Calculated properties

crystal	symmetry	system	theory	Seebeck coefficient at room temperature and a carrier concentration of 1e+18 cm⁻³ [μV K⁻¹]	Seebeck coefficient at room temperature and a carrier concentration of 1e+19 cm⁻³ [μV K⁻¹]	Seebeck coefficient at room temperature and a carrier concentration of 1e+20 cm⁻³ [μV K⁻¹]	Seebeck coefficient at room temperature and a carrier concentration of 1e+21 cm⁻³ [μV K⁻¹]
monoclinic ordered Sr0.5Ca0.5O2	#5	n-type carriers	r2SCAN + spin-orbit coupling	-625	-427	-233	-73
orthorhombic sodium silver oxide Na3AgO2	#72	n-type carriers	r2SCAN + spin-orbit coupling	-447	-253	-91	-22